Ag₆Au₅ in #12 / r2SCAN+rVV10 / ρ_calc 13.91 g/cm³ / decomposition energy (negative if stable) 70 meV atom⁻¹ / E_coh per atom 3.47 eV per atom / Fermi-level density of states 0.26 per eV per atom
Ba₁₈Sr₃₅CaO₅₄ in #1 / r2SCAN / ρ_calc 5.38 g/cm³ / decomposition energy (negative if stable) 23 meV atom⁻¹ / E_coh per atom 5.25 eV per atom
Be₈Al₈RuSi₇N₂₄ in #1 / r2SCAN / ρ_calc 3.49 g/cm³ / decomposition energy (negative if stable) 92 meV atom⁻¹ / E_coh per atom 5.75 eV per atom
Hf₂Zr₆N in #164 / r2SCAN / ρ_calc 8.03 g/cm³ / decomposition energy (negative if stable) 32 meV atom⁻¹ / E_coh per atom 6.19 eV per atom / Fermi-level density of states 0.62 per eV per atom
La₃RuTl in #62 / r2SCAN / ρ_calc 7.45 g/cm³ / decomposition energy (negative if stable) 47 meV atom⁻¹ / E_coh per atom 4.45 eV per atom / Fermi-level density of states 0.44 per eV per atom
Cu₈Sn₃MoSe₄S₈ in #8 / r2SCANh / ρ_calc 5.13 g/cm³ / decomposition energy (negative if stable) 63 meV atom⁻¹
Ca₂Ni₃O₈ in #12 / r2SCAN+rVV10 / ρ_calc 4.48 g/cm³ / decomposition energy (negative if stable) -13 meV atom⁻¹ / E_coh per atom 4.95 eV per atom
Y₃Ni₂In₃ in #189 / r2SCAN / ρ_calc 6.87 g/cm³ / decomposition energy (negative if stable) 48 meV atom⁻¹ / E_coh per atom 4.14 eV per atom / Fermi-level density of states 0.64 per eV per atom
copper(I) tetracyanoborate in #215 / r2SCAN / ρ_calc 1.90 g/cm³ / decomposition energy (negative if stable) 492 meV atom⁻¹ / E_coh per atom 5.76 eV per atom; vs experiment: density = 1.849 g/cm³ (from X-ray cell)
scandium monotelluride in #194 / r2SCAN+rVV10 / ρ_calc 5.70 g/cm³ / decomposition energy (negative if stable) 17 meV atom⁻¹ / E_coh per atom 4.68 eV per atom / Fermi-level density of states 0.59 per eV per atom; vs experiment: ScTe (hexagonal, P63/mmc): density = 5.65 g/cm³ (298 K)
Ti₆C₅H in #12 / r2SCAN / ρ_calc 4.74 g/cm³ / E_coh per atom 6.69 eV per atom / Fermi-level density of states 0.317 per eV per atom
bismuth chromite in #15 / r2SCAN+rVV10 / ρ_calc 8.77 g/cm³ / decomposition energy (negative if stable) 8 meV atom⁻¹ / E_coh per atom 4.88 eV per atom; vs experiment: density = 8.715 g/cm³ (perovskite, from unit-cell volume)
InGaSnO₅ in #10 / r2SCAN / ρ_calc 6.20 g/cm³ / decomposition energy (negative if stable) 15 meV atom⁻¹ / E_coh per atom 4.76 eV per atom
Zr2Ti3Ge4 in Pnma / r2SCAN / ρ_calc 6.67 g/cm³ / decomposition energy (negative if stable) -84 meV atom⁻¹ / E_coh per atom 5.44 eV per atom / Fermi-level density of states 0.51 per eV per atom
C14 MgIr₂ / r2SCAN / ρ_calc 14.00 g/cm³ / decomposition energy (negative if stable) 16 meV atom⁻¹ / E_coh per atom 5.64 eV per atom / Fermi-level density of states 0.73 per eV per atom
Mn₂NbS₆ in #12 / r2SCAN+rVV10 / ρ_calc 3.86 g/cm³ / decomposition energy (negative if stable) 58 meV atom⁻¹ / E_coh per atom 4.47 eV per atom / Fermi-level density of states 0.30 per eV per atom
MnTaO₄ in #2 / r2SCAN+U / ρ_calc 7.51 g/cm³ / decomposition energy (negative if stable) -4 meV atom⁻¹
ScV₂Ga₄ in #139 / r2SCAN / ρ_calc 6.45 g/cm³ / decomposition energy (negative if stable) -66 meV atom⁻¹ / E_coh per atom 4.04 eV per atom / Fermi-level density of states 0.42 per eV per atom
Mn2Ni in I4/mmm / r2SCAN+rVV10 / ρ_calc 7.24 g/cm³ / decomposition energy (negative if stable) 2 meV atom⁻¹ / E_coh per atom 4.14 eV per atom / Fermi-level density of states 0.72 per eV per atom
KAu₆In₄ in #187 / r2SCAN+rVV10 / ρ_calc 11.69 g/cm³ / decomposition energy (negative if stable) 67 meV atom⁻¹ / E_coh per atom 3.35 eV per atom / Fermi-level density of states 0.29 per eV per atom
Co₃Ga₄(PO₄)₆ in #2 / r2SCAN+U / ρ_calc 4.28 g/cm³ / decomposition energy (negative if stable) 9 meV atom⁻¹
Cu2GaAlTe4 in I-4 / r2SCAN+rVV10 / ρ_calc 5.64 g/cm³ / decomposition energy (negative if stable) 1 meV atom⁻¹ / E_coh per atom 3.47 eV per atom
Sb₂AsTe in #166 / r2SCAN+rVV10 / ρ_calc 6.77 g/cm³ / decomposition energy (negative if stable) 106 meV atom⁻¹ / E_coh per atom 2.74 eV per atom / Fermi-level density of states 0.63 per eV per atom
NaGaGeS₄ in #82 / r2SCAN+rVV10 / ρ_calc 3.03 g/cm³ / E_coh per atom 3.76 eV per atom